Relaxed structures from a DFT study of ZnEt2 adsorbed on bare ZrN(100)

They can include metastable forms and reference structures, such as a clean host or a free molecule. Learned potentials proposed many of the starting structures, and made any amorphous part.

A slab (C4H10N52ZnZr52), relaxed in r2SCAN+rVV10 with the first 52 atoms held:
119
Lattice="11.6696 0 0 0 11.6696 0 0 0 31" pbc="T T F"
N 0 0 5
Zr 2.244 0.449 5
N 4.488 0.898 5
Zr 6.732 1.347 5
N 8.977 1.795 5
Zr 11.221 2.244 5
N 1.795 2.693 5
Zr 4.04 3.142 5
N 6.284 3.591 5
Zr 8.528 4.04 5
N 10.772 4.488 5
Zr 1.347 4.937 5
N 3.591 5.386 5
Zr 5.835 5.835 5
N 8.079 6.284 5
Zr 10.323 6.732 5
N 0.898 7.181 5
Zr 3.142 7.63 5
N 5.386 8.079 5
Zr 7.63 8.528 5
N 9.874 8.977 5
Zr 0.449 9.425 5
N 2.693 9.874 5
Zr 4.937 10.323 5
N 7.181 10.772 5
Zr 9.425 11.221 5
Zr 0 0 7.289
N 2.244 0.449 7.289
Zr 4.488 0.898 7.289
N 6.732 1.347 7.289
Zr 8.977 1.795 7.289
N 11.221 2.244 7.289
Zr 1.795 2.693 7.289
N 4.04 3.142 7.289
Zr 6.284 3.591 7.289
N 8.528 4.04 7.289
Zr 10.772 4.488 7.289
N 1.347 4.937 7.289
Zr 3.591 5.386 7.289
N 5.835 5.835 7.289
Zr 8.079 6.284 7.289
N 10.323 6.732 7.289
Zr 0.898 7.181 7.289
N 3.142 7.63 7.289
Zr 5.386 8.079 7.289
N 7.63 8.528 7.289
Zr 9.874 8.977 7.289
N 0.449 9.425 7.289
Zr 2.693 9.874 7.289
N 4.937 10.323 7.289
Zr 7.181 10.772 7.289
N 9.425 11.221 7.289
Zr 2.248 0.439 9.584
N 4.488 0.894 9.611
Zr 6.731 1.348 9.58
N 8.974 1.791 9.607
Zr 11.217 2.245 9.575
N 1.795 2.688 9.607
Zr 4.043 3.142 9.578
N 6.284 3.591 9.607
Zr 8.525 4.04 9.578
N 10.772 4.493 9.607
Zr 1.35 4.936 9.575
N 3.594 5.391 9.607
Zr 5.837 5.834 9.581
N 8.079 6.288 9.612
Zr 10.319 6.741 9.583
N 0.897 7.186 9.605
Zr 3.141 7.637 9.582
N 5.391 8.08 9.612
Zr 7.641 8.531 9.587
N 9.88 8.978 9.637
Zr 0.449 9.427 9.595
N 2.688 9.872 9.637
Zr 4.926 10.32 9.587
N 7.176 10.772 9.611
Zr 9.427 11.213 9.582
N 0.001 11.666 9.609
Zr 11.657 0.069 11.78
Zr 4.485 0.9 11.777
Zr 8.965 1.8 11.772
Zr 1.801 2.706 11.773
Zr 6.284 3.591 11.775
Zr 10.767 4.476 11.773
Zr 3.601 5.382 11.772
Zr 8.082 6.282 11.778
Zr 0.91 7.113 11.775
Zr 5.388 8.077 11.777
N 0.449 9.424 11.823
Zr 7.179 10.775 11.776
N 2.243 0.462 11.897
N 6.731 1.35 11.914
N 11.218 2.251 11.92
N 4.044 3.14 11.917
N 8.523 4.042 11.918
N 1.349 4.93 11.92
N 5.837 5.832 11.914
N 10.324 6.722 11.892
N 3.149 7.62 11.893
N 7.634 8.527 11.92
Zr 9.859 8.979 11.858
Zr 2.708 9.874 11.857
N 4.933 10.325 11.921
N 9.417 11.233 11.897
Zn 0.449 9.415 13.849
H 9.351 9.14 14.129
H 3.114 10.203 14.13
H 10.335 6.839 14.689
H 3.066 7.701 14.693
C 10.311 9.02 14.673
C 2.27 9.732 14.676
C 10.274 7.669 15.399
C 2.813 8.495 15.402
H 10.233 9.835 15.404
H 2.038 10.517 15.407
H 9.361 7.535 15.99
H 3.713 8.714 15.989
H 11.12 7.566 16.083
H 2.071 8.085 16.09

A slab (C4H10N52ZnZr52), relaxed in r2SCAN+rVV10 with the first 52 atoms held:
119
Lattice="11.6696 0 0 0 11.6696 0 0 0 31" pbc="T T F"
N 0 0 5
Zr 2.244 0.449 5
N 4.488 0.898 5
Zr 6.732 1.347 5
N 8.977 1.795 5
Zr 11.221 2.244 5
N 1.795 2.693 5
Zr 4.04 3.142 5
N 6.284 3.591 5
Zr 8.528 4.04 5
N 10.772 4.488 5
Zr 1.347 4.937 5
N 3.591 5.386 5
Zr 5.835 5.835 5
N 8.079 6.284 5
Zr 10.323 6.732 5
N 0.898 7.181 5
Zr 3.142 7.63 5
N 5.386 8.079 5
Zr 7.63 8.528 5
N 9.874 8.977 5
Zr 0.449 9.425 5
N 2.693 9.874 5
Zr 4.937 10.323 5
N 7.181 10.772 5
Zr 9.425 11.221 5
Zr 0 0 7.289
N 2.244 0.449 7.289
Zr 4.488 0.898 7.289
N 6.732 1.347 7.289
Zr 8.977 1.795 7.289
N 11.221 2.244 7.289
Zr 1.795 2.693 7.289
N 4.04 3.142 7.289
Zr 6.284 3.591 7.289
N 8.528 4.04 7.289
Zr 10.772 4.488 7.289
N 1.347 4.937 7.289
Zr 3.591 5.386 7.289
N 5.835 5.835 7.289
Zr 8.079 6.284 7.289
N 10.323 6.732 7.289
Zr 0.898 7.181 7.289
N 3.142 7.63 7.289
Zr 5.386 8.079 7.289
N 7.63 8.528 7.289
Zr 9.874 8.977 7.289
N 0.449 9.425 7.289
Zr 2.693 9.874 7.289
N 4.937 10.323 7.289
Zr 7.181 10.772 7.289
N 9.425 11.221 7.289
N 0 0.005 9.611
Zr 2.246 0.451 9.581
N 4.488 0.898 9.607
Zr 6.731 1.345 9.581
N 8.977 1.791 9.612
Zr 11.218 2.255 9.587
N 1.792 2.694 9.611
Zr 4.04 3.139 9.578
N 6.289 3.588 9.607
Zr 8.535 4.041 9.583
N 10.77 4.494 9.637
Zr 1.337 4.933 9.583
N 3.586 5.386 9.607
Zr 5.834 5.832 9.575
N 8.083 6.285 9.607
Zr 10.323 6.733 9.594
N 0.894 7.181 9.606
Zr 3.143 7.633 9.575
N 5.391 8.079 9.607
Zr 7.64 8.532 9.583
N 9.877 8.972 9.636
Zr 0.442 9.424 9.582
N 2.688 9.877 9.607
Zr 4.938 10.327 9.578
N 7.185 10.772 9.611
Zr 9.428 11.21 9.587
Zr 0.002 0.003 11.777
Zr 4.489 0.898 11.775
Zr 8.975 1.794 11.778
Zr 1.798 2.696 11.777
Zr 6.28 3.58 11.772
Zr 3.603 5.381 11.773
Zr 8.01 6.273 11.778
N 10.324 6.733 11.821
Zr 0.968 7.192 11.776
Zr 5.374 8.085 11.773
Zr 2.697 9.885 11.772
Zr 7.179 10.77 11.777
N 2.248 0.451 11.914
N 6.729 1.345 11.915
N 11.222 2.248 11.921
N 4.038 3.137 11.917
N 8.518 4.033 11.896
Zr 10.771 4.473 11.857
N 1.36 4.939 11.896
N 5.828 5.833 11.92
N 3.149 7.633 11.92
N 7.617 8.527 11.896
Zr 9.875 8.993 11.857
N 0.459 9.433 11.892
N 4.939 10.328 11.917
N 9.424 11.217 11.921
Zn 10.327 6.739 13.845
H 11.111 4.074 14.139
H 9.536 9.404 14.132
H 8.621 4.142 14.725
C 10.655 4.927 14.683
C 10.007 8.559 14.674
H 0.367 9.361 14.686
C 9.417 4.408 15.426
H 11.45 5.157 15.404
H 9.224 8.327 15.407
C 11.25 9.091 15.398
H 9.632 3.523 16.036
H 11.036 9.978 16.006
H 9.011 5.171 16.095
H 0.001 8.335 16.066

A slab (C4H10N52ZnZr52), relaxed in r2SCAN+rVV10 with the first 52 atoms held:
119
Lattice="11.6696 0 0 0 11.6696 0 0 0 31" pbc="T T F"
N 0 0 5
Zr 2.244 0.449 5
N 4.488 0.898 5
Zr 6.732 1.347 5
N 8.977 1.795 5
Zr 11.221 2.244 5
N 1.795 2.693 5
Zr 4.04 3.142 5
N 6.284 3.591 5
Zr 8.528 4.04 5
N 10.772 4.488 5
Zr 1.347 4.937 5
N 3.591 5.386 5
Zr 5.835 5.835 5
N 8.079 6.284 5
Zr 10.323 6.732 5
N 0.898 7.181 5
Zr 3.142 7.63 5
N 5.386 8.079 5
Zr 7.63 8.528 5
N 9.874 8.977 5
Zr 0.449 9.425 5
N 2.693 9.874 5
Zr 4.937 10.323 5
N 7.181 10.772 5
Zr 9.425 11.221 5
Zr 0 0 7.289
N 2.244 0.449 7.289
Zr 4.488 0.898 7.289
N 6.732 1.347 7.289
Zr 8.977 1.795 7.289
N 11.221 2.244 7.289
Zr 1.795 2.693 7.289
N 4.04 3.142 7.289
Zr 6.284 3.591 7.289
N 8.528 4.04 7.289
Zr 10.772 4.488 7.289
N 1.347 4.937 7.289
Zr 3.591 5.386 7.289
N 5.835 5.835 7.289
Zr 8.079 6.284 7.289
N 10.323 6.732 7.289
Zr 0.898 7.181 7.289
N 3.142 7.63 7.289
Zr 5.386 8.079 7.289
N 7.63 8.528 7.289
Zr 9.874 8.977 7.289
N 0.449 9.425 7.289
Zr 2.693 9.874 7.289
N 4.937 10.323 7.289
Zr 7.181 10.772 7.289
N 9.425 11.221 7.289
Zr 2.232 0.442 9.582
N 4.481 0.898 9.609
Zr 6.732 1.349 9.576
N 8.979 1.795 9.609
Zr 11.223 2.23 9.577
N 1.795 2.697 9.607
Zr 4.044 3.141 9.578
N 6.284 3.59 9.606
Zr 8.524 4.04 9.578
N 10.771 4.481 9.608
Zr 1.345 4.948 9.582
N 3.59 5.385 9.604
Zr 5.836 5.832 9.578
N 8.084 6.283 9.607
Zr 10.329 6.737 9.579
N 0.895 7.191 9.617
Zr 3.134 7.629 9.583
N 5.383 8.081 9.608
Zr 7.631 8.525 9.578
N 9.877 8.98 9.614
Zr 0.447 9.433 9.623
N 2.691 9.873 9.617
Zr 4.935 10.326 9.577
N 7.187 10.772 9.609
Zr 9.439 11.223 9.585
N 0 11.668 9.624
Zr 4.492 0.906 11.773
Zr 8.969 1.793 11.773
Zr 1.803 2.702 11.769
Zr 6.284 3.59 11.774
Zr 10.767 4.485 11.767
Zr 3.598 5.386 11.769
Zr 8.076 6.274 11.773
Zr 0.904 7.135 11.813
Zr 5.397 8.072 11.774
Zr 9.822 8.963 11.786
Zr 2.746 9.879 11.788
Zr 7.171 10.777 11.773
Zr 11.667 0.036 11.873
N 2.258 0.464 11.891
N 6.733 1.35 11.917
N 11.216 2.254 11.888
N 4.044 3.141 11.911
N 8.524 4.038 11.911
N 1.35 4.928 11.907
N 5.836 5.829 11.917
N 10.313 6.724 11.901
N 3.154 7.627 11.904
N 7.627 8.524 11.917
N 0.452 9.417 11.931
N 4.939 10.322 11.917
N 9.408 11.225 11.887
H 0.123 0.997 13.981
Zn 0.35 9.772 13.958
H 0.082 6.551 14.119
H 1.839 6.936 14.158
C 11.666 0.047 14.531
H 9.486 0.082 14.593
C 0.905 6.934 14.743
H 0.829 0.091 15.246
C 10.334 0.113 15.286
C 0.585 8.322 15.283
H 1.055 6.167 15.513
H 10.238 1.022 15.892
H 11.349 8.276 15.898
H 1.382 8.645 15.962
H 10.214 10.932 15.962

A slab (C4H10N52ZnZr52), relaxed in r2SCAN+rVV10 with the first 52 atoms held:
119
Lattice="11.6696 0 0 0 11.6696 0 0 0 31" pbc="T T F"
N 0 0 5
Zr 2.244 0.449 5
N 4.488 0.898 5
Zr 6.732 1.347 5
N 8.977 1.795 5
Zr 11.221 2.244 5
N 1.795 2.693 5
Zr 4.04 3.142 5
N 6.284 3.591 5
Zr 8.528 4.04 5
N 10.772 4.488 5
Zr 1.347 4.937 5
N 3.591 5.386 5
Zr 5.835 5.835 5
N 8.079 6.284 5
Zr 10.323 6.732 5
N 0.898 7.181 5
Zr 3.142 7.63 5
N 5.386 8.079 5
Zr 7.63 8.528 5
N 9.874 8.977 5
Zr 0.449 9.425 5
N 2.693 9.874 5
Zr 4.937 10.323 5
N 7.181 10.772 5
Zr 9.425 11.221 5
Zr 0 0 7.289
N 2.244 0.449 7.289
Zr 4.488 0.898 7.289
N 6.732 1.347 7.289
Zr 8.977 1.795 7.289
N 11.221 2.244 7.289
Zr 1.795 2.693 7.289
N 4.04 3.142 7.289
Zr 6.284 3.591 7.289
N 8.528 4.04 7.289
Zr 10.772 4.488 7.289
N 1.347 4.937 7.289
Zr 3.591 5.386 7.289
N 5.835 5.835 7.289
Zr 8.079 6.284 7.289
N 10.323 6.732 7.289
Zr 0.898 7.181 7.289
N 3.142 7.63 7.289
Zr 5.386 8.079 7.289
N 7.63 8.528 7.289
Zr 9.874 8.977 7.289
N 0.449 9.425 7.289
Zr 2.693 9.874 7.289
N 4.937 10.323 7.289
Zr 7.181 10.772 7.289
N 9.425 11.221 7.289
N 11.666 -0.001 9.607
Zr 2.245 0.452 9.575
N 4.493 0.898 9.607
Zr 6.742 1.35 9.583
N 8.979 1.79 9.637
Zr 11.214 2.243 9.582
N 1.791 2.696 9.607
Zr 4.04 3.145 9.578
N 6.287 3.59 9.611
Zr 8.531 4.029 9.587
N 10.771 4.493 9.612
Zr 1.348 4.939 9.581
N 3.591 5.386 9.607
Zr 5.833 5.833 9.581
N 8.08 6.279 9.612
Zr 10.32 6.743 9.587
N 0.894 7.182 9.611
Zr 3.142 7.627 9.578
N 5.391 8.076 9.607
Zr 7.637 8.529 9.582
N 9.872 8.982 9.637
Zr 0.44 9.422 9.583
N 2.688 9.874 9.607
Zr 4.936 10.32 9.575
N 7.185 10.773 9.607
Zr 9.425 11.221 9.594
Zr 0.069 0.011 11.777
Zr 4.476 0.903 11.773
Zr 1.8 2.704 11.772
Zr 6.281 3.588 11.777
Zr 10.774 4.49 11.777
Zr 3.591 5.386 11.775
Zr 8.077 6.282 11.777
Zr 0.9 7.184 11.777
Zr 5.382 8.068 11.772
Zr 2.705 9.869 11.773
Zr 7.112 10.761 11.777
N 9.426 11.221 11.821
N 2.251 0.451 11.92
N 6.719 1.345 11.896
Zr 8.977 1.811 11.858
N 11.231 2.251 11.895
N 4.042 3.147 11.917
N 8.527 4.036 11.921
N 1.35 4.939 11.914
N 5.832 5.833 11.914
N 10.324 6.736 11.92
N 3.14 7.625 11.917
N 7.62 8.521 11.894
Zr 9.874 8.961 11.858
N 0.462 9.427 11.896
N 4.93 10.321 11.92
Zn 9.425 11.22 13.843
H 8.645 2.219 14.134
H 10.21 8.552 14.134
C 9.101 1.366 14.677
H 11.136 2.149 14.71
H 7.719 8.617 14.71
C 9.752 9.405 14.676
H 8.309 1.135 15.4
C 10.342 1.884 15.415
C 8.513 8.883 15.414
H 10.544 9.637 15.399
H 10.129 2.771 16.023
H 8.728 7.997 16.023
H 10.749 1.123 16.084
H 8.104 9.644 16.084

A slab (C4H10N52ZnZr52), relaxed in rev-vdW-DF2 with the first 52 atoms held:
119
Lattice="11.6754 0 0 0 11.6754 0 0 0 31.0155" pbc="T T F"
N 0 0 5.003
Zr 2.245 0.449 5.003
N 4.49 0.898 5.003
Zr 6.735 1.348 5.003
N 8.982 1.796 5.003
Zr 11.227 2.245 5.003
N 1.796 2.694 5.003
Zr 4.042 3.144 5.003
N 6.287 3.593 5.003
Zr 8.532 4.042 5.003
N 10.777 4.49 5.003
Zr 1.348 4.939 5.003
N 3.593 5.389 5.003
Zr 5.838 5.838 5.003
N 8.083 6.287 5.003
Zr 10.328 6.735 5.003
N 0.898 7.185 5.003
Zr 3.144 7.634 5.003
N 5.389 8.083 5.003
Zr 7.634 8.532 5.003
N 9.879 8.982 5.003
Zr 0.449 9.43 5.003
N 2.694 9.879 5.003
Zr 4.939 10.328 5.003
N 7.185 10.777 5.003
Zr 9.43 11.227 5.003
Zr 0 0 7.293
N 2.245 0.449 7.293
Zr 4.49 0.898 7.293
N 6.735 1.348 7.293
Zr 8.982 1.796 7.293
N 11.227 2.245 7.293
Zr 1.796 2.694 7.293
N 4.042 3.144 7.293
Zr 6.287 3.593 7.293
N 8.532 4.042 7.293
Zr 10.777 4.49 7.293
N 1.348 4.939 7.293
Zr 3.593 5.389 7.293
N 5.838 5.838 7.293
Zr 8.083 6.287 7.293
N 10.328 6.735 7.293
Zr 0.898 7.185 7.293
N 3.144 7.634 7.293
Zr 5.389 8.083 7.293
N 7.634 8.532 7.293
Zr 9.879 8.982 7.293
N 0.449 9.43 7.293
Zr 2.694 9.879 7.293
N 4.939 10.328 7.293
Zr 7.185 10.777 7.293
N 9.43 11.227 7.293
N 11.673 0 9.61
Zr 2.247 0.452 9.577
N 4.495 0.899 9.613
Zr 6.745 1.35 9.587
N 8.984 1.792 9.634
Zr 11.219 2.243 9.586
N 1.793 2.696 9.613
Zr 4.043 3.146 9.58
N 6.29 3.592 9.617
Zr 8.535 4.031 9.589
N 10.777 4.495 9.617
Zr 1.348 4.941 9.582
N 3.593 5.388 9.614
Zr 5.837 5.836 9.583
N 8.084 6.282 9.617
Zr 10.325 6.746 9.589
N 0.895 7.185 9.616
Zr 3.143 7.631 9.58
N 5.393 8.081 9.613
Zr 7.641 8.534 9.586
N 9.877 8.985 9.634
Zr 0.44 9.427 9.586
N 2.69 9.878 9.613
Zr 4.938 10.326 9.577
N 7.187 10.777 9.611
Zr 9.43 11.226 9.596
Zr 0.064 0.011 11.78
Zr 4.48 0.903 11.78
Zr 1.8 2.704 11.779
Zr 6.286 3.59 11.783
Zr 10.78 4.491 11.783
Zr 3.593 5.388 11.782
Zr 8.081 6.286 11.783
Zr 0.9 7.187 11.783
Zr 5.385 8.073 11.779
Zr 2.705 9.874 11.78
Zr 7.121 10.766 11.781
N 9.431 11.226 11.831
N 2.252 0.451 11.919
N 6.723 1.346 11.901
Zr 8.982 1.806 11.854
N 11.237 2.252 11.901
N 4.043 3.147 11.917
N 8.532 4.038 11.921
N 1.35 4.941 11.915
N 5.835 5.836 11.915
N 10.329 6.739 11.921
N 3.142 7.63 11.917
N 7.624 8.525 11.901
Zr 9.879 8.971 11.854
N 0.463 9.431 11.901
N 4.933 10.326 11.919
Zn 9.431 11.22 13.893
H 8.632 2.22 14.131
H 10.251 8.547 14.121
C 9.089 1.379 14.707
H 11.13 2.176 14.749
H 7.753 8.57 14.747
C 9.787 9.383 14.698
H 8.281 1.153 15.425
C 8.565 8.828 15.446
H 10.595 9.616 15.414
C 10.319 1.922 15.451
H 10.09 2.83 16.037
H 8.805 7.919 16.027
H 10.723 1.175 16.153
H 8.159 9.568 16.153

A slab (C4H10N52ZnZr52), relaxed in vdW-DF2 with the first 52 atoms held:
119
Lattice="11.9497 0 0 0 11.9497 0 0 0 31.744" pbc="T T F"
N 0 0 5.12
Zr 2.298 0.46 5.12
N 4.596 0.92 5.12
Zr 6.894 1.379 5.12
N 9.192 1.838 5.12
Zr 11.49 2.298 5.12
N 1.838 2.758 5.12
Zr 4.137 3.217 5.12
N 6.435 3.677 5.12
Zr 8.733 4.137 5.12
N 11.03 4.596 5.12
Zr 1.379 5.056 5.12
N 3.677 5.515 5.12
Zr 5.975 5.975 5.12
N 8.273 6.435 5.12
Zr 10.571 6.894 5.12
N 0.92 7.353 5.12
Zr 3.217 7.813 5.12
N 5.515 8.273 5.12
Zr 7.813 8.733 5.12
N 10.111 9.192 5.12
Zr 0.46 9.651 5.12
N 2.758 10.111 5.12
Zr 5.056 10.571 5.12
N 7.353 11.03 5.12
Zr 9.651 11.49 5.12
Zr 0 0 7.464
N 2.298 0.46 7.464
Zr 4.596 0.92 7.464
N 6.894 1.379 7.464
Zr 9.192 1.838 7.464
N 11.49 2.298 7.464
Zr 1.838 2.758 7.464
N 4.137 3.217 7.464
Zr 6.435 3.677 7.464
N 8.733 4.137 7.464
Zr 11.03 4.596 7.464
N 1.379 5.056 7.464
Zr 3.677 5.515 7.464
N 5.975 5.975 7.464
Zr 8.273 6.435 7.464
N 10.571 6.894 7.464
Zr 0.92 7.353 7.464
N 3.217 7.813 7.464
Zr 5.515 8.273 7.464
N 7.813 8.733 7.464
Zr 10.111 9.192 7.464
N 0.46 9.651 7.464
Zr 2.758 10.111 7.464
N 5.056 10.571 7.464
Zr 7.353 11.03 7.464
N 9.651 11.49 7.464
Zr 2.299 0.462 9.807
Zr 6.903 1.381 9.817
Zr 11.483 2.294 9.816
Zr 4.136 3.221 9.809
Zr 8.735 4.124 9.818
Zr 1.382 5.057 9.811
Zr 5.973 5.974 9.811
Zr 10.568 6.906 9.818
Zr 3.217 7.81 9.809
Zr 7.821 8.737 9.816
Zr 0.451 9.65 9.817
Zr 5.054 10.568 9.807
Zr 9.652 11.49 9.842
N 11.948 -0.001 9.854
N 4.599 0.92 9.857
N 9.194 1.833 9.87
N 1.834 2.76 9.858
N 6.437 3.676 9.859
N 11.03 4.601 9.86
N 3.677 5.515 9.857
N 8.273 6.43 9.86
N 0.917 7.354 9.859
N 5.52 8.27 9.858
N 10.109 9.197 9.87
N 2.755 10.111 9.858
N 7.356 11.031 9.854
Zr 0.073 0.01 12.075
Zr 4.579 0.926 12.075
Zr 9.193 1.853 12.129
Zr 1.841 2.771 12.074
Zr 6.431 3.674 12.074
Zr 11.033 4.6 12.073
Zr 3.677 5.515 12.076
Zr 8.271 6.43 12.073
Zr 0.923 7.356 12.074
Zr 5.513 8.26 12.074
Zr 10.11 9.177 12.129
Zr 2.774 10.104 12.075
Zr 7.282 11.02 12.075
N 2.302 0.462 12.19
N 6.881 1.378 12.168
N 11.499 2.305 12.169
N 4.137 3.222 12.184
N 8.731 4.132 12.189
N 1.382 5.057 12.182
N 5.971 5.973 12.182
N 10.572 6.898 12.188
N 3.216 7.808 12.184
N 7.804 8.726 12.169
N 0.473 9.652 12.167
N 5.052 10.568 12.19
N 9.651 11.49 12.151
Zn 9.655 11.491 14.363
H 8.911 2.235 14.487
H 10.395 8.794 14.483
C 9.316 1.433 15.133
C 9.992 9.597 15.129
H 11.373 2.202 15.21
H 7.935 8.826 15.209
H 8.489 1.26 15.832
H 10.82 9.769 15.828
C 10.542 1.999 15.892
C 8.766 9.033 15.89
H 10.307 2.935 16.415
H 9.002 8.099 16.416
H 10.905 1.289 16.64
H 8.404 9.745 16.637
